When Ge substituting for N (site 2 of 2) in β-Sn3N4 [P63/m] (1 in 16) is calculated with revPBE+D3(BJ) (remark: doubtful), the net spin moment of the cell is 0.333 μB and the largest spin moment on one atom is 0.053 μB.